Computed values

We ran B2GP-PLYP-D3(BJ)//ωB97X-D3(BJ) on the gas-phase dissociative electron attachment e⁻ + InMeF2 → InMeF⁻ + F (remark: not checked against measurements) and found that its thermochemical onset at 0 K is 2.82 eV.